Computed values

Within DFT-HSE06, the (110) surface plane of TiVO4 (Pmma) (film 5.3 angstroms in thickness) is found to have an ionization energy of 5.95 eV.
The (010) surface plane of Ga2AlAsSe3 (Cm) (film 7.7 angstroms in thickness) was studied in MGGAC (remark: doubtful: the cells may differ in a second way, such as a distortion that only some of them made, so their differences needn't come from the stated change), where its ionization energy equals 6.62 eV.
The (11-20) surface plane of V6WO12 (R-3) (film 8.9 angstroms in thickness) was studied in DFT-r2SCAN, where its ionization energy equals 3.70 eV.
The (11-20) surface plane of Ti2SnO6 (P-31m) (film 10.0 angstroms in thickness) was studied in DFT (LDA), where its ionization energy equals 7.69 eV.
The (010) surface plane of Mg3Zn3S5Se (Cm) (film 17.7 angstroms in thickness) was studied in HSE12, where its ionization energy equals 6.96 eV.
Within MS-PBEl, the (110) surface plane of Pb3S2Br2 (C2/m) (film 8.0 angstroms in thickness) is found to have an ionization energy of 5.61 eV.
Within DFT-r2SCAN, the (100) surface plane of CdHgZn3Se5 (Imm2) (film 8.2 angstroms in thickness) is found to have an ionization energy of 5.66 eV.
Within DFT-HSE06, the (010) surface plane of CaWO4 (P2/c) (film 17.3 angstroms in thickness) is found to have an ionization energy of 8.04 eV.
A sheet of ZrSn2SSe5 (Cm) (2 layers) was studied in r²SCAN+D3(BJ), where its ionization energy equals 6.22 eV.
The (100) surface plane of Ag2Al2SSe3 (C2) (film 16.3 angstroms in thickness) was studied in DFT-HSE06, where its ionization energy equals 6.92 eV.
Within DFT-r2SCAN, the (10-10) surface of Cs2ThI6 (P-3m1) (14.5 Å film) is found to have an ionization energy of 5.86 eV.
Within HISS, the (010) surface of ThZrTiO6 (Cm) (3.9 Å film) is found to have an ionization energy of 8.38 eV.